compound & symmetry & system & functional & remark & result \\
\hline
antiferrodistortive O₃SrTi & - & Ti-site Mg next to O-site F, defect charge 0, electron spin 1/2, O lattice site with 4 O–Sr and 2 O–Ti distances averaging 2.49 Å overall, symmetry approx. C1 & PBEsol on HSE06 geometries & this charge is never the stable one; some of the distortion may be the host's own & N↑ − N↓ summed over all F atoms 0.00 electrons; N↑ − N↓ summed over all Mg atoms 0.00 electrons; N↑ − N↓ summed over all O atoms 1.07 electrons; N↑ − N↓ summed over all Sr atoms -0.01 electrons; N↑ − N↓ summed over all Ti atoms -0.06 electrons \\
MgO & Fm-3m & F on O's site next to interstitial H, charge +1, spin 1/2, about C3v symmetry & DD-PBE0 on HSE06 geometries & this charge is never the stable one & N↑ − N↓ summed over all F atoms 0.05 electrons; N↑ − N↓ summed over all H atoms 0.53 electrons; N↑ − N↓ summed over all Mg atoms 0.02 electrons; N↑ − N↓ summed over all O atoms 0.40 electrons \\
monoclinic O₂Zr & - & Zr-site Ga next to O-site F, q = -1, S = 1/2, 3-fold coordinated O site with a mean Zr–O distance of 2.09 Å, approximate C1 symmetry & r²SCAN on HSE06 geometries & this charge is never the stable one & N↑ − N↓ summed over all F atoms 0.04 electrons; N↑ − N↓ summed over all Ga atoms 0.47 electrons; N↑ − N↓ summed over all O atoms 0.33 electrons; N↑ − N↓ summed over all Zr atoms 0.15 electrons \\
beta-Ga₂O₃ & - & Ga-site Ti next to O-site F, charge state +1, S = 1/2, at the O site coordinated by 3 Ga (mean bond length 1.91 Å) and the Ga site coordinated by 6 O (mean bond length 2.00 Å), approximately C1 symmetry & r²SCAN on HSE06 geometries & - & N↑ − N↓ summed over all F atoms 0.02 electrons; N↑ − N↓ summed over all Ga atoms 0.02 electrons; N↑ − N↓ summed over all O atoms 0.06 electrons; N↑ − N↓ summed over all Ti atoms 0.90 electrons \\
cubic O₃Y₂ & Ia-3 & Y-site Hf next to O-site F, charge state -2, S = 1, Y site with 6 O neighbors at 2.28 Å on average, approximate C1 symmetry & DD-PBE0 on HSE06 geometries & - & N↑ − N↓ summed over all F atoms 0.02 electrons; N↑ − N↓ summed over all Hf atoms 0.14 electrons; N↑ − N↓ summed over all O atoms 0.73 electrons; N↑ − N↓ summed over all Y atoms 1.11 electrons \\
bixbyite In2O3 & Ia-3 & Zn on In's site next to interstitial F, charge -1, spin 1/2, on the In site with 6 O at a mean 2.18 Å, about C1 symmetry & r²SCAN on HSE06 geometries & - & N↑ − N↓ summed over all F atoms 0.06 electrons; N↑ − N↓ summed over all In atoms -0.01 electrons; N↑ − N↓ summed over all O atoms 0.95 electrons; N↑ − N↓ summed over all Zn atoms 0.01 electrons \\
zircon-type O₄SiZr & - & O-site vacancy next to O-site F, q = -2, S = 1/2, approximate Cs symmetry & HSE06 hybrid DFT & - & N↑ − N↓ summed over all F atoms 0.00 electrons; N↑ − N↓ summed over all O atoms 0.24 electrons; N↑ − N↓ summed over all Si atoms 0.18 electrons; N↑ − N↓ summed over all Zr atoms 0.59 electrons \\
wurtzite GaN & - & F interstitial defect next to Ga-site Fe, q = -1, S = 5/2, approximate Cs symmetry & PBEsol on HSE06 geometries & - & N↑ − N↓ summed over all F atoms 0.08 electrons; N↑ − N↓ summed over all Fe atoms 3.87 electrons; N↑ − N↓ summed over all Ga atoms 0.15 electrons; N↑ − N↓ summed over all N atoms 0.90 electrons \\
hexagonal La2O3 & P-3m1 & F on O's site next to Ge on La's site, charge +1, spin 1/2, on the O site with 6 La at a mean 2.73 Å, about Cs symmetry & r²SCAN on HSE06 geometries & this charge is never the stable one & N↑ − N↓ summed over all F atoms 0.01 electrons; N↑ − N↓ summed over all Ge atoms 0.42 electrons; N↑ − N↓ summed over all La atoms 0.07 electrons; N↑ − N↓ summed over all O atoms 0.50 electrons \\
ordered Hf₀.₅Zr₀.₅O₂ & Pc & Hf-site Ta next to O-site F, spin-1/2 center of approximate C1 symmetry in the -1 charge state, on the O site bonded to 2 Hf and 2 Zr (mean bond length 2.19 Å), polar o-phase, Hf and Zr ordered on alternate (001) planes & DD-PBE0 on HSE06 geometries & this charge is never the stable one & N↑ − N↓ summed over all F atoms 0.01 electrons; N↑ − N↓ summed over all Hf atoms 0.05 electrons; N↑ − N↓ summed over all O atoms 0.27 electrons; N↑ − N↓ summed over all Ta atoms 0.56 electrons; N↑ − N↓ summed over all Zr atoms 0.12 electrons \\
HfO2 & Pca21 & F on O's site next to F on O's site, charge +1, spin 1/2, on the O site with 3 Hf at a mean 2.10 Å and the O site with 3 Hf at a mean 2.10 Å, about C1 symmetry & DD-PBE0 on HSE06 geometries & this charge is never the stable one; the electron may be partly the host's own & N↑ − N↓ summed over all F atoms 0.08 electrons; N↑ − N↓ summed over all Hf atoms 0.62 electrons; N↑ − N↓ summed over all O atoms 0.30 electrons \\
sinoite (N₂OSi₂) & - & N-on-O antisite next to O-site F, q = +1, S = 1/2, approximate Cs symmetry & HSE06 hybrid DFT & - & N↑ − N↓ summed over all F atoms 0.00 electrons; N↑ − N↓ summed over all N atoms 0.98 electrons; N↑ − N↓ summed over all O atoms 0.01 electrons; N↑ − N↓ summed over all Si atoms 0.01 electrons \\